DFT results

Within r2SCAN + spin-orbit coupling, mobile holes (h⁺) in Ca₄Mg₄Fe₃H₂₂ (P4̄3m, No. 215) (remark: The holes are so heavy that they may hop rather than move in bands, which the calculation assumes) is found to have a S at carrier concentration 1e+18 cm⁻³ and T = 600 K of 909 μV/K, a S at carrier concentration 1e+19 cm⁻³ and T = 600 K of 711 μV/K, a S at carrier concentration 1e+20 cm⁻³ and T = 600 K of 513 μV/K and a S at carrier concentration 1e+21 cm⁻³ and T = 600 K of 317 μV/K.
Mobile electrons in AgRh(SO₄)₂ (C2/m, No. 12) was studied in HSE06 + spin-orbit coupling, where its S at carrier concentration 1e+18 cm⁻³ and T = 600 K equals -776 μV/K, its S at carrier concentration 1e+19 cm⁻³ and T = 600 K equals -578 μV/K, its S at carrier concentration 1e+20 cm⁻³ and T = 600 K equals -379 μV/K and its S at carrier concentration 1e+21 cm⁻³ and T = 600 K equals -180 μV/K.
Mobile electrons in C₈H₈CaO₈ (P1̄, No. 2) was studied in r2SCAN + spin-orbit coupling, where its S at carrier concentration 1e+18 cm⁻³ and T = 600 K equals -672 μV/K, its S at carrier concentration 1e+19 cm⁻³ and T = 600 K equals -474 μV/K, its S at carrier concentration 1e+20 cm⁻³ and T = 600 K equals -280 μV/K and its S at carrier concentration 1e+21 cm⁻³ and T = 600 K equals -110 μV/K.
Within HSE06 + spin-orbit coupling, mobile holes (h⁺) in ordered Mg₀.₅Zn₀.₅Te (P3m1, No. 156) is found to have a S at carrier concentration 1e+18 cm⁻³ and T = 600 K of 568 μV/K, a S at carrier concentration 1e+19 cm⁻³ and T = 600 K of 374 μV/K, a S at carrier concentration 1e+20 cm⁻³ and T = 600 K of 200 μV/K and a S at carrier concentration 1e+21 cm⁻³ and T = 600 K of 64 μV/K.
Within r2SCAN + spin-orbit coupling, electrons in Sr5Bi2O2 (P4/mmm) (remark: The undoped crystal's own electrons and holes change the coefficient by 10 μV/K or more up to 10¹⁸ per cm³ at 600 K and up to 10¹⁹ at 900 K, and the second set's often at heavier doping and lower temperature too. Those values hang on the gap, and on giving electrons and holes the same relaxation time. r2SCAN usually makes a gap too narrow. HSE06 gives these bands a gap of 0.63 eV) is found to have a S at carrier concentration 1e+18 cm⁻³ and T = 600 K of -419 μV/K, a S at carrier concentration 1e+19 cm⁻³ and T = 600 K of -246 μV/K and a S at carrier concentration 1e+20 cm⁻³ and T = 600 K of -93 μV/K.
Holes in LiOH·H2O (C2/m) was studied in HSE06 + spin-orbit coupling, where its S at carrier concentration 1e+18 cm⁻³ and T = 600 K equals 847 μV/K, its S at carrier concentration 1e+19 cm⁻³ and T = 600 K equals 649 μV/K, its S at carrier concentration 1e+20 cm⁻³ and T = 600 K equals 451 μV/K and its S at carrier concentration 1e+21 cm⁻³ and T = 600 K equals 255 μV/K.
Within HSE06 + spin-orbit coupling, holes in Bi5CuS8 (C2) is found to have a S at carrier concentration 1e+18 cm⁻³ and T = 600 K of -46 μV/K, a S at carrier concentration 1e+19 cm⁻³ and T = 600 K of 350 μV/K, a S at carrier concentration 1e+20 cm⁻³ and T = 600 K of 232 μV/K and a S at carrier concentration 1e+21 cm⁻³ and T = 600 K of 74 μV/K.
Within r2SCAN + spin-orbit coupling, holes in L12 LuAl3 (Pm-3m) (remark: The undoped crystal's own electrons and holes change the coefficient by 10 μV/K or more up to 10²¹ per cm³ at 300 K, up to 10²¹ at 600 K and up to 10²¹ at 900 K, and the second set's often at heavier doping and lower temperature too. Those values, of which some even have their sign reversed, hang on the overlap, and on giving electrons and holes the same relaxation time. r2SCAN can close a real gap. HSE06 gives these bands no gap) is found to have a S at carrier concentration 1e+18 cm⁻³ and T = 600 K of 0 μV/K, a S at carrier concentration 1e+19 cm⁻³ and T = 600 K of 0 μV/K, a S at carrier concentration 1e+20 cm⁻³ and T = 600 K of 0 μV/K and a S at carrier concentration 1e+21 cm⁻³ and T = 600 K of 0 μV/K.
Within r2SCAN + spin-orbit coupling, mobile electrons in Ba₆Te₅Se (C2/m, No. 12) is found to have a S at carrier concentration 1e+18 cm⁻³ and T = 600 K of -579 μV/K, a S at carrier concentration 1e+19 cm⁻³ and T = 600 K of -382 μV/K, a S at carrier concentration 1e+20 cm⁻³ and T = 600 K of -192 μV/K and a S at carrier concentration 1e+21 cm⁻³ and T = 600 K of -55 μV/K.
Within HSE06 + spin-orbit coupling, mobile electrons in Ca₂Ti₃O₈ (C2/m, No. 12) is found to have a S at carrier concentration 1e+18 cm⁻³ and T = 600 K of -740 μV/K, a S at carrier concentration 1e+19 cm⁻³ and T = 600 K of -542 μV/K, a S at carrier concentration 1e+20 cm⁻³ and T = 600 K of -347 μV/K and a S at carrier concentration 1e+21 cm⁻³ and T = 600 K of -167 μV/K.
Within r2SCAN + spin-orbit coupling, mobile electrons in AgInTe₂ (Pna2₁, No. 33) (remark: The undoped crystal's own electrons and holes change the coefficient by 10 μV/K or more up to 10¹⁸ per cm³ at 900 K, and the second set's often at heavier doping and lower temperature too. Those values hang on the gap, and on giving electrons and holes the same relaxation time. r2SCAN usually makes a gap too narrow. HSE06 gives these bands a gap of 0.85 eV) is found to have a S at carrier concentration 1e+18 cm⁻³ and T = 600 K of -255 μV/K and a S at carrier concentration 1e+19 cm⁻³ and T = 600 K of -106 μV/K.
Within r2SCAN + spin-orbit coupling, mobile holes (h⁺) in β-BiB₃O₆ (P2₁/c, No. 14) is found to have a S at carrier concentration 1e+18 cm⁻³ and T = 600 K of 677 μV/K, a S at carrier concentration 1e+19 cm⁻³ and T = 600 K of 479 μV/K, a S at carrier concentration 1e+20 cm⁻³ and T = 600 K of 281 μV/K and a S at carrier concentration 1e+21 cm⁻³ and T = 600 K of 93 μV/K.
Mobile electrons in AgBO₂ (I4̄2d, No. 122) was studied in r2SCAN + spin-orbit coupling, where its S at carrier concentration 1e+18 cm⁻³ and T = 600 K equals -491 μV/K, its S at carrier concentration 1e+19 cm⁻³ and T = 600 K equals -295 μV/K and its S at carrier concentration 1e+20 cm⁻³ and T = 600 K equals -122 μV/K.
Within r2SCAN + spin-orbit coupling, mobile electrons in tetragonal SnF₂ is found to have a S at carrier concentration 1e+18 cm⁻³ and T = 600 K of -661 μV/K, a S at carrier concentration 1e+19 cm⁻³ and T = 600 K of -464 μV/K, a S at carrier concentration 1e+20 cm⁻³ and T = 600 K of -273 μV/K and a S at carrier concentration 1e+21 cm⁻³ and T = 600 K of -120 μV/K.
Within HSE06 + spin-orbit coupling, mobile holes (h⁺) in β-AuSe is found to have a S at carrier concentration 1e+18 cm⁻³ and T = 600 K of -63 μV/K, a S at carrier concentration 1e+19 cm⁻³ and T = 600 K of 55 μV/K, a S at carrier concentration 1e+20 cm⁻³ and T = 600 K of 189 μV/K and a S at carrier concentration 1e+21 cm⁻³ and T = 600 K of 67 μV/K.
Mobile electrons in AsSe₂ (C2/m, No. 12) was studied in HSE06 + spin-orbit coupling, where its S at carrier concentration 1e+18 cm⁻³ and T = 600 K equals -500 μV/K, its S at carrier concentration 1e+19 cm⁻³ and T = 600 K equals -305 μV/K, its S at carrier concentration 1e+20 cm⁻³ and T = 600 K equals -139 μV/K and its S at carrier concentration 1e+21 cm⁻³ and T = 600 K equals -65 μV/K.